First-principles data

ωB97M-V/SMD//B3LYP-D4 gives the second transition state for cleavage of the Ge–O bond in the GeO<sub>2</sub> cluster model GeCl<sub>2</sub>(OH)-OGeH<sub>3</sub> by OH⁻ in water (3 further explicit waters, etchant at 1 mol/L, associative path; at this point: Ge-O forms) a Wiberg bond index (WBI) for the Ge-O bond to the departing group of 0.65, an IAO-derived charge of the germanium center of 1.44 e, an IAO charge q(O) of the leaving atom of -0.93 e and a Wiberg index of the developing Ge···O bond of 0.13.
r2SCAN+rVV10 gives monoclinic (P21/c) ZrO2 with N on 3.12% of the anion sites and compensating vacancies on 1.56% of the O sites (clamped to the polar phase's (111) plane at -2% biaxial strain, in its own lowest orientation, Zr32O61N2 cell) (remark: the monoclinic phase is strongly distorted) an average volume per cation of 34.78 Å³ and a mean in-plane stress (tensile positive) of -2.5 GPa.
DFT (r2SCAN) predicts that an O atom (of a hydroxyl; neighbours Ga at 2.09 Å (which has 5 O), In at 2.32 Å (5 O), In at 2.49 Å (6 O); H at 0.982 Å; 0.98 Å from the defect) at interstitial H (charge -1; as a hydroxyl; nearest metals Ga at 2.6 Å, Ga at 2.7 Å, Zn at 2.8 Å, In at 2.9 Å and In at 3.0 Å) in amorphous InGaZnO<sub>4</sub> with a low mass density of 5.53 g cm⁻³ (remark: such values missed their lab check; a learned potential made the glass; metals trap two of the electrons, and in HSE06 such forms are almost never as stable as charge +1; includes a lasting rearrangement of the glass) has a ¹⁷O C_Q of -5.23 MHz and a η<sub>Q</sub> of 0.14.
r2SCAN-D4/SMD//B3LYP-D4 gives F⁻-induced Si–H bond scission in the SiGeSn model cluster Si(SiH<sub>3</sub>)(SnH<sub>3</sub>)(OH)–H in water (3 further explicit waters, etchant at 1 mol/L) (remark: this method missed its lab check) a ΔG<sub>RC</sub> relative to isolated reactants (T = 25 °C) of 15.2 kJ/mol and a ΔG(separated reactants → product complex) at 25 °C of -49.3 kJ/mol.
DFT (LDA) gives HfO<sub>2</sub>:Ca (Pca2₁, 6.25% cation-site substitution, 3.12% of O sites vacant for charge balance) ((001) film at 0% biaxial strain, one quasi-random Hf30Ca2O62 cell, single domain, axis 1 the long one and 3 along the polarization as counted from fluorite) (remark: not checked against measurements) a piezoelectric strain coefficient d<sub>33</sub>,f of a clamped thin film, normal to the film plane of -3.23 pm/V.
hybrid DFT (HSE06) predicts that a substitutional Co impurity at the Ga site (Co<sub>Ga</sub>) in wurtzite gallium nitride (charge -1, spin 3/2, about C3v symmetry, nucleus: Ga with 4 N at 1.92 to 1.96 Å, 3.16 Å from the atom with the most spin, mean of 3 alike) (remark: the isotropic part lacks core polarization) has a gallium-69 contact hyperfine constant of 1.89 MHz and an axial hyperfine coupling constant b of ⁶⁹Ga (with A∥ = a + 2b) of 0.48 MHz.
r2SCAN+rVV10 gives WF6 adsorbed on α-cristobalite SiO2(101) with 4.9 Si-CH3 per nm² (coverage 0.61 per nm², intact) (remark: at best metastable, as a reacted form is lower in r2SCAN+rVV10) a shortest nonbonded W···H distance between adsorbate W and surface H of 3.48 Å and a largest Δr(W–F) upon adsorption of -0.003 Å.
ωB97X-D3(BJ) predicts that gaseous LaH2(OH)⁻ (doublet, anion of: dihydrido(hydroxo)lanthanum) has a zero point energy (ZPE) of 0.519 eV, a lowest harmonic frequency of 231 1/cm and a highest harmonic vibrational frequency of 3995 1/cm.
HSE06 on r2SCAN geometries gives an O atom (bonded to 2 In and 1 Ga; 3.37 Å from the defect) at interstitial H (charge +1; as a hydroxyl; nearest metals Ga at 2.3 Å, Ga at 2.3 Å, Ga at 2.5 Å, Ga at 2.9 Å and In at 3.2 Å) in amorphous In-Ga oxide (In:Ga = 1:1) (remark: such values missed their lab check; a learned potential made the glass; the sign means little, as η is near 1) a ¹⁷O C_Q of 5.22 MHz.
hybrid DFT (HSE06) gives O interstitial near the SiO<sub>2</sub>/Si<sub>3</sub>N<sub>4</sub> interface (0.5 Å into the amorphous Si3N4 from interface 1, bonded to 2 Si at charge +1, bonded to 2 Si at charge -2) (remark: one site in one model; the defect moves or rebonds away from this site; its depth differs with its charge; this method missed its lab check) a defect level (-1/-2) above E<sub>V</sub> of a-SiO<sub>2</sub> of 4.27 eV and a conduction band minimum of amorphous SiO<sub>2</sub> minus the (-1/-2) charge transition level of 3.21 eV.
r2SCAN+SOC gives Cu<sub>4</sub>Zr<sub>3</sub>Si<sub>6</sub> (space group I4/mmm) (r2SCAN structure) a ballistic-limit conductance per cross-sectional area, current crossing the (001) plane of 0.169 ×10¹⁵ S/m², a ballistic-limit conductance per cross-sectional area, current crossing the (100) plane of 0.364 ×10¹⁵ S/m², a ballistic-limit conductance per cross-sectional area, current crossing the (110) plane of 0.338 ×10¹⁵ S/m², a ballistic-limit conductance per cross-sectional area, current crossing the (101) plane of 0.363 ×10¹⁵ S/m² and a ballistic-limit conductance per cross-sectional area, current crossing the (111) plane of 0.338 ×10¹⁵ S/m².
binary-encounter-Bethe (BEB) theory on Hartree-Fock orbitals with an ωB97M-V threshold predicts that gaseous GeMe2(tBu) (name: (tert-butyl)dimethylgermanium) (remark: not checked against measurements) has a rate coefficient for ionization by electron impact (Maxwell–Boltzmann distribution, k_BT_e = 2 eV) of 8.8e-16 m³/s, a rate coefficient for ionization by electron impact (Maxwell–Boltzmann distribution, k_BT_e = 3 eV) of 5.2e-15 m³/s, a rate coefficient for ionization by electron impact (Maxwell–Boltzmann distribution, k_BT_e = 5 eV) of 2.9e-14 m³/s and a rate coefficient for ionization by electron impact (Maxwell–Boltzmann distribution, k_BT_e = 10 eV) of 1.4e-13 m³/s.
HISS gives Cl_O in amorphous In-Ga-Zn-O (In:Ga:Zn = 3:1:1) (at an O site originally bonded to In at 2.06 Å, In at 2.06 Å, In at 2.17 Å) (remark: a learned potential made the glass; not checked against measurements; one site in one model; includes a lasting rearrangement of the glass) a transition level (−/+) below E<sub>c</sub> of -0.42 eV.
PBEsol on HSE06 geometries gives the In-C pair (In<sub>Si</sub>–C<sub>i</sub>) in diamond cubic silicon (space group Fd-3m) (charge 0, spin 1/2, about Cs symmetry, nucleus: Si with 4 Si at 2.33 to 2.36 Å, 3.16 Å from the atom with the most spin, mean of 2 alike) (remark: sensitive to the k-mesh) a Voronoi spin population of the atom of 0.023 electrons.
DFT (r2SCAN) gives a substitutional Hg impurity at the Si site (Hg<sub>Si</sub>) in zinc-blende Si<sub>0.5</sub>Ge<sub>0.5</sub> (space group F-43m) (an ordered alloy, in its lowest form at each charge) (remark: not checked against measurements) a lowest principal value of the elastic dipole tensor for q = -1, E<sub>F</sub> = E<sub>VBM</sub> (positive = expansive) of 0.5 eV, a middle principal elastic dipole moment at charge -1, Fermi level at VBM (sign convention: positive expands the crystal) of 8.3 eV and a largest elastic dipole eigenvalue at charge -1, Fermi energy at the valence-band maximum (positive if the lattice expands) of 8.3 eV.
one-shot HSE06 on r2SCAN+rVV10 orbitals and geometries gives a freestanding Hf<sub>0.5</sub>Zr<sub>0.5</sub>O<sub>2</sub> membrane with (111) faces and 8 cation layers, derived from the monoclinic P21/c polymorph (Hf and Zr in alternate planes, in-plane lattice relaxed, with areas as cut, bare) (remark: not checked against measurements) a surface energy γ (mean of both faces) of 1.25 J m⁻² and a ΔE vs. bulk monoclinic (P21/c) of 239.0 meV per cation.